Simulation summary

- Ba3Al2N4 (C2/c): r²SCAN first-neighbor distance r(Al–N) 1.92 angstrom, first-neighbor distance r(Ba–N) 2.70 angstrom
- TiNbGe2As2 (P4mm): r²SCAN unscreened Drude plasma frequency ħω_p 3.37 eV, lowest unscreened intraband plasma energy over electric-field directions 1.91 eV, energy of the lowest plasmon mode 19.30 eV, solar-weighted absorptance of an optically thick sample 50 %, luminous transmittance of a 10 nm thick film 19 %, spectral width of the hyperbolic regime 0.00 eV
- hexagonal TiCrGaC (P6̄m2, #187): r²SCAN magnetization M 0.43 μB/atom
- triclinic CuAuF₄ (P1̄, #2): r²SCAN Cu-site μ_spin magnitude (incl. SOC) 0.70 Bohr magnetons, Au-site μ_spin magnitude (incl. SOC) 0.48 Bohr magnetons